Calculated properties

formula, space group, case, functional, result
ordered InP0.25Sb0.75, No. 156, -1.6% biaxial strain in the (0001) plane, vdW-DF2, density of states within about 0.2 eV of the Fermi energy 0.089 states/eV per atom; E_strain 4.264 meV/atom; average in-plane stress (σxx + σyy)/2 (tensile > 0) -1.145 GPa
Bi, No. 229, -, r2SCAN, density of states within about 0.2 eV of the Fermi energy 0.634 states/eV per atom; average electron speed at the Fermi level 13.94 10⁵ m/s
Pb3Si2C3, P3m1, -, r2SCAN, density of states within about 0.2 eV of the Fermi energy 0.310 states/eV per atom
Au4C3, R-3m, at 7.5 GPa, PBEsol, density of states within about 0.2 eV of the Fermi energy 0.426 states/eV per atom